formula  system  theory  remark  result
Si(100)-(2×1), with one Br on each dimer atom  one impact of a neutral 25 eV Ne atom, incident along the normal, on a line that passes 0.93 Å from Br 2.1 Å above the top and 0.70 Å from Si at the top, slab at 0 K, depths below the host's highest atom, negative above it  r²SCAN molecular dynamics  one trajectory, not a mean  slab KE at t = 25.3 fs 6.48 eV; slab KE at t = 30.5 fs 6.67 eV; slab KE at t = 68.4 fs 13.29 eV; slab KE at t = 113.5 fs 8.98 eV; slab KE at t = 165.4 fs 6.07 eV; slab KE at t = 208.8 fs 5.94 eV
bare Cu(111)  one impact of a neutral 50 eV Ar atom, incident at 30° from the normal, on a line that passes 0.44 Å from Cu at the top and 1.77 Å from Cu at the top, slab at 0 K, depths below the host's highest atom, negative above it  r²SCAN molecular dynamics  one trajectory, not a mean  slab KE at t = 0.8 fs 0.00 eV; slab KE at t = 5 fs 0.00 eV; slab KE at t = 9.2 fs 0.00 eV; slab KE at t = 13.4 fs 0.00 eV; slab KE at t = 17.7 fs 0.04 eV; slab KE at t = 22.5 fs 7.20 eV
HfO$_{2}$($\bar{1}$11) (monoclinic, fluorinated, 18.3 F/nm²)  one impact of a neutral 25 eV Xe atom, normal incidence at 0 K, aimed 0.1 Å off the highest Hf, the path missing an F 1.8 Å above the top by 0.54 Å and a top-level Hf by 0.10 Å, z measured downward from the host's highest atom, negative above it  r²SCAN molecular dynamics  the total energy wasn't well conserved; one trajectory, not a mean  slab KE at t = 312 fs 9.06 eV; slab KE at t = 396 fs 7.32 eV
clean Al(100)  one impact of a neutral 25 eV Ar atom, normal impact on a slab at 0 K, aimed 0.1 Å away from the topmost Al, with a top Al atom 0.10 Å off the incident axis and another Al, 2.1 Å deep, 1.90 Å off it, signed depth from the topmost host atom, negative outward  r²SCAN molecular dynamics  one trajectory, not a mean  slab KE at t = 1.2 fs 0.00 eV; slab KE at t = 7.1 fs 0.00 eV; slab KE at t = 13 fs 0.00 eV; slab KE at t = 19.1 fs 0.07 eV; slab KE at t = 26 fs 5.34 eV; slab KE at t = 27.5 fs 9.21 eV
reconstructed variant of F-bearing amorphous SiO$_{2}$  one impact of a neutral 50 eV Ar atom, θ$_{i}$ = 0°, aim point 0.1 Å off the centre of the largest gap between the top atoms, impact parameters 1.84 Å to F (0.5 Å below the top) and 1.56 Å to O (1.2 Å below the top), T = 0 K, depth zero at the host's topmost atom and positive inward  r²SCAN molecular dynamics  the total energy wasn't well conserved; one trajectory, not a mean; a learned potential made the glass  slab KE at t = 61.8 fs 16.35 eV; slab KE at t = 180.7 fs 15.94 eV; slab KE at t = 335.5 fs 13.02 eV
Si0.5Ge0.5(100)-(2×1), with one Cl on each dimer atom  one impact of a neutral 15 eV Ar atom, incident along the normal, aimed at a point 0.1 Å from the highest atom, which is Cl, on a line that passes 0.10 Å from Cl 2.0 Å above the top and 0.75 Å from Ge at the top, slab at 0 K, depths below the host's highest atom, negative above it  r²SCAN molecular dynamics  one trajectory, not a mean  slab KE at t = 1.3 fs 0.00 eV; slab KE at t = 8.9 fs 0.00 eV; slab KE at t = 16.6 fs 0.02 eV; slab KE at t = 25.1 fs 0.83 eV; slab KE at t = 29.5 fs 2.96 eV; slab KE at t = 54.4 fs 11.64 eV